antiperovskite Co3CuN, (111) facet, N-terminated, with Co3Cu beneath | r2SCAN meta-GGA | WF: 5.6 eV
3C-SiC (space group F-43m), interstitial Co, in the growth that favours it most | r2SCAN with HSE06 band edges | defect formation energy at mid-gap: 4.72 eV
KUO3 (space group Pm-3m, #221), neutral vacant potassium site (Va_K), μ_K at the K-rich limit | r2SCAN+U | change in total magnetic moment: 1 μB
MnSc2O4 (space group Fd-3m, #227), (100) facet, terminated by a half-occupied layer of Mn, with 2 O beneath | r2SCAN+U | sphere-integrated magnetic moment of the topmost manganese atoms: 3.70 μB
3R-silver nickel oxide (space group R-3m, #166), (10-11) facet, O-terminated, with Ni beneath | r2SCAN meta-GGA | WF: 6.9 eV
dipotassium sodium citrate (space group P-1, #2), vacant oxygen site (Va_O), crystallographic site 2i, (x, y, z) = (0.41, 0.09, 0.2) | HSE06 hybrid DFT (remark: further charges may be stable) | double donor level (+2/+1) above Ev: 0.17 eV | double donor level (+2/+1) below Ec: 6.07 eV | donor level (+1/0) above Ev: 0.55 eV | donor level (+1/0) below Ec: 5.69 eV
monoclinic zinc diarsenide, silicon substitutional on arsenic (Si_As), crystallographic site 4e, x/a = 0.39, y/b = 0.58, z/c = 0.72 | DD-RSH-CAM | acceptor level (0/-1) above Ev: 0.03 eV | acceptor level (0/-1) below Ec: 0.90 eV
caesium hexafluoroantimonate (space group R-3, #148), barium substitutional on cesium (Ba_Cs) | r2SCAN with HSE06 band edges | no. of unpaired electrons for defect charge +1: 0.00 | no. of unpaired electrons for defect charge 0: 1 | no. of unpaired electrons for defect charge -1: 0.00